Formula & Space group & Theory & Energy of formation [eV/atom] \\
\hline
triclinic InB₄PSb₃As & P1 & DFT (PBEsol) & 0.27 \\